[a mean-field microkinetic model on RPBE//rev-vdW-DF2 (worse than guessing on published processes)] Mo deposition on an Mo(321) substrate by thermal ALD with sequential exposures to MoO2I2 and then SiH4, doses: 10 Pa for 2 s then 100 Pa for 10 s, with 5 s purges (remark: this model missed its lab check; every site acts as a step edge in the model; some by-products' volatility is assumed; saturation is unsure, as dense layers rebuild the surface; no growth of Mo, with solid SiO2 favoured; that may be false, as this functional puts deposition too far uphill): net growth per cycle of molybdenum at a deposition temperature of 100 °C = 0.00 atoms/nm², net growth per cycle of molybdenum at a deposition temperature of 200 °C = 0.00 atoms/nm², net growth per cycle of molybdenum at a deposition temperature of 300 °C = 0.00 atoms/nm², net growth per cycle of molybdenum at a deposition temperature of 400 °C = 0.0066 atoms/nm²
[a mean-field microkinetic model on rev-vdW-DF2 (worse than guessing on published processes)] thermal ALD of Mo3Si on Si-terminated Mo3Si(110) from MoOCl4, then SiH2Cl2, doses: 10 Pa for 2 s then 100 Pa for 10 s, with 5 s purges (remark: this model missed its lab check; some by-products' volatility is assumed; saturation is unsure, as dense layers rebuild the surface; by-products leave only because the model's crowding weakens their binding; self-limited growth, off the film's composition; the amount may depend on the film's assumed reach): net growth per cycle of molybdenum at a deposition temperature of 300 °C = 1.9 atoms/nm², net growth per cycle of silicon at a deposition temperature of 300 °C = 3.7 atoms/nm², net growth per cycle of molybdenum at a deposition temperature of 400 °C = 2.2 atoms/nm², net growth per cycle of silicon at a deposition temperature of 400 °C = 4.3 atoms/nm²
[a mean-field microkinetic model on optB88-vdW//rev-vdW-DF2 (worse than guessing on published processes)] thermal ALD of MoSi2 on Si-terminated tetragonal MoSi2(112) from MoO2Cl2, then SiH4, doses: 10 Pa for 2 s then 100 Pa for 10 s, with 5 s purges (remark: this model missed its lab check; some by-products' volatility is assumed; saturation is unsure, as dense layers rebuild the surface; no growth of MoSi2, with solid SiO2 favoured; that may be false, as this functional puts deposition too far uphill): net growth per cycle of molybdenum at a deposition temperature of 300 °C = 0.00 atoms/nm², net growth per cycle of silicon at a deposition temperature of 300 °C = 0.00 atoms/nm², net growth per cycle of molybdenum at a deposition temperature of 400 °C = 0.00 atoms/nm², net growth per cycle of silicon at a deposition temperature of 400 °C = 0.00 atoms/nm²